Simulation summary

With r2SCAN, we obtain for a (100) slab of Sr₁₆CrSi₇O₃₂ (P1) a surface energy γ of 0.98 J/m2. With DD-RSH-CAM with spin-orbit coupling, we obtain for Sr4HfO6 (R-3c) a calculated band gap of 6.77 eV. With r2SCAN, we obtain for V_Cu⁰ in SrPdCu (Imma) (Cu-rich) a formation energy E_f of 0.87 eV. With r2SCAN+rVV10, we obtain for the (10-12) surface of ThZn2 (P6/mmm) a surface energy γ of 1.49 J/m2. With r2SCAN, we obtain for Ta8Mn (I4/mmm) a net magnetization of 0.20 μ_B/atom. With HSE06+TS (on r2SCAN+rVV10's structures), we obtain for InSiTe₃ (P-31m) (scheme: MBD-FI, parts: layers) an exfoliation energy per unit area (HSE06+TS-vdW) of 17.9 meV/Å². Calculations on BaCrN₂ (Cmce) with r2SCAN yield an average volume per atom of 16.2 Å3/atom. With r2SCAN, we obtain for TaMnPt₂ (I4/mmm) a highest magnetic moment on any atom of 3.58 μ_B, a μ_0M_s of 0.00 T, an abs((N_↑ − N_↓)/(N_↑ + N_↓)) at EF of 0.00 % and an energy of the lowest non-ferromagnetic order relative to the ferromagnetic state of -35 meV per magnetic atom. Calculations on the (111) surface of SrPdAl6 (P4/mmm) with r2SCAN yield a WF of 3.86 eV. Calculations on a (10-10) slab of 2H-YCuO₂ (P6₃/mmc) with the study of adsorption in HSE06+D4 (starting from r2SCAN's structures) yield a ΔE_ads of H (HSE06-D4) of 0.89 eV. With r2SCANh, we obtain for Y3CuSiS7 (P63) an average volume per atom of 20.1 Å3/atom. Calculations on Cs₄BaCl₆ (R-3c) with r2SCAN yield an enthalpy of formation of -2.42 eV per atom.